Crystal & Symmetry & Case & Method & Remark & Result & experiment \\
\hline
ordered CsI$_{0.5}$Br$_{0.5}$ & No. 123 & - & DFT (PBE) & - & elastic constant C13 4.55 GPa; elastic constant C33 23.91 GPa; elastic constant C44 3.73 GPa; Poisson's ratio (Hill average) 0.279; longitudinal speed of sound in a polycrystal 2.097 km/s; transverse speed of sound in a polycrystal 1.160 km/s & - \\
B3 zinc oxide & - & - & r2SCAN+rVV10 & - & bulk modulus 154 GPa & ZnO (wurtzite, P63mc): bulk modulus 139 GPa (low-temperature limit) \\
CaLaAl$_8$ & No. 65 & - & AM05 & - & density of states within about 0.2 eV of the Fermi level 0.487 states/eV per atom & - \\
ordered SnS$_{1.75}$Se$_{0.25}$ & No. 160 & - & DFT-LDA & - & elastic constant C33 93.63 GPa; elastic constant C44 25.74 GPa; Poisson's ratio (Hill average) 0.237; longitudinal speed of sound in a polycrystal 4.141 km/s; transverse speed of sound in a polycrystal 2.429 km/s; elastic Debye temperature 282.5 K & - \\
CdMg$_4$SeTe$_4$ & No. 166 & - & MACE-MPA-0 (machine-learned potential) & without LO-TO splitting & highest zone-center phonon frequency 256 cm-1 & - \\
PtInGa & F-43m & - & PET-OMAD-S (machine-learned potential) & - & formation energy -0.47 eV/atom & - \\
MgZn$_5$S$_6$ & No. 156 & - & HSE06@PBE & - & computed smallest direct gap 3.638 eV & - \\
GeSb$_2$Te$_4$ (GST124) & - & 2D sheet & HSE06@PBE & - & computed band gap 0.76 eV & - \\
Bi2O3 & Fdd2 & -1% biaxial strain in the (010) plane & PET-MAD-S 1.6 (machine-learned potential) & - & energy relative to the unstrained cell 0.758 meV/atom; mean in-plane stress, positive in tension -0.681 GPa & - \\
HfVN$_2$ & No. 59 & - & vdW-DF-C09 & - & lowest optical phonon at the zone centre (negative if imaginary) 143.6 cm⁻¹ & - \\
In2PAs & P-4m2 & - & DFT-LDA & - & shear modulus (Hill average) 30.77 GPa; Young's modulus (Hill average) 79.71 GPa; elastic constant C11 112.9 GPa; elastic constant C12 30.91 GPa; elastic constant C13 51.34 GPa; elastic constant C33 91.08 GPa & - \\
SiC$_3$ & No. 44 & at the lattice parameters of GeC$_3$ & DFT (PBEsol) & - & mean distance to the nearest neighbour 1.653 Å; mean distance from the Si site to its 4 nearest neighbours 1.916 Å & - \\
In2GaAlSb4 & R3m & - & PET-MAD-S 1.6 (machine-learned potential) & without LO-TO splitting & highest zone-center phonon frequency 310 cm-1 & - \\
ordered MoS$_{0.5}$Se$_{1.5}$ & No. 10 & shear strain of +4.5% between the [010] and [001] directions & MACE-MPA-0+D3(BJ) (machine-learned potential) & - & energy relative to the unstrained cell 1.307 meV/atom; shear stress 0.426 GPa & - \\
Zr$_2$GaBi & No. 38 & shear strain of +1.5% between the [001] and [010] directions & DFT (PBEsol) & - & density of states within about 0.2 eV of the Fermi level 0.368 states/eV per atom; mean Fermi velocity 3.641 10⁵ m/s; energy relative to the unstrained cell 0.454 meV/atom; shear stress 0.454 GPa & - \\
wurtzite magnesium telluride & - & (11-20) biaxial strain, ε = +0.8% & DFT (PBE) & - & computed smallest direct gap 2.283 eV & unstrained MgTe (β, wurtzite, P63mc): band gap 3.49 eV (direct) \\